Simulation summary

1. Hg5 Se2 Te3 (space group #160): PBEsol+D3(BJ) (remark: doubtful: it includes the strain energy of another functional's geometry) ΔEf -0.06 eV/atom
2. Ru2 Ta1 Zr1 (space group #225): MACE-MPA-0 (machine-learned potential) min. optical phonon freq. at Γ (imag. as negative) 101.4 1/cm
3. Ba1 S1 Sr1 Te1 (space group #160): PBEsol c13 29.47 GPa, c33 63.58 GPa, c44 32.58 GPa, VRH Poisson's ratio 0.257, longitudinal sound velocity vl (polycrystalline) 3.887 km/s, polycrystalline transverse sound velocity 2.224 km/s
4. Al1 Ga3 P3 Sb1 (space group #38): MACE-MPA-0 (machine-learned potential) min. optical phonon freq. at Γ (imag. as negative) 60.09 1/cm
5. Ag2 Mn1 S3 Se1 Si1 (space group #8): HSE06 min. optical phonon freq. at Γ (imag. as negative) 45.08 1/cm
6. Hg3NCl3 (space group Pm): HSE06 ΔEf -0.14 eV/atom
7. Na2LaTlI6 (space group R3), at 1 GPa: r2SCAN (remark: without LO-TO splitting) top zone-centre optical mode 159 1/cm
8. LiGaSSe (space group I212121), -3% biaxial strain in the (010) plane: r2SCAN (remark: without LO-TO splitting) top zone-centre optical mode 385 1/cm
9. 4H-Ag (space group P63/mmc): PBEsol density of states within about 0.2 eV of the Fermi energy 0.273 states/eV per atom, average electron speed at the Fermi level 13.52 10⁵ m/s
10. Au2 Ge3 Pd2 Si1 Sr2 (space group #5): GAM density of states within about 0.4 eV of the Fermi energy 0.445 states/eV per atom, mixing enthalpy with respect to I4̄m2 SrPdAuSi₂ and I4̄m2 SrPdAuGe₂ -0.861 meV per atom
11. Br6 V1 Zr1 (space group #162), at 1.5 GPa: rVV10 magnetic moment 0.00 Bohr magnetons per atom
12. Ba1 Cd2 Mg1 Pd2 (space group #164): LDA density of states within about 0.2 eV of the Fermi energy 0.437 states/eV per atom
13. Pt1 Ti1 Zn1 (space group #99): HISS average volume per atom 14.8 Å3/atom
14. C4 Mo1 Ta4 (space group #87): PET-MAD-S 1.6 (machine-learned potential) (remark: without LO-TO splitting) top zone-centre optical mode 662 1/cm
15. Al1 In2 Lu1 S2 Se4 (space group #1): DD-PBE0 calculated band gap 1.56 eV
16. SrTa2Pt2 (space group I4/mmm): PET-OMat-S (machine-learned potential) (remark: without LO-TO splitting) top zone-centre optical mode 179 1/cm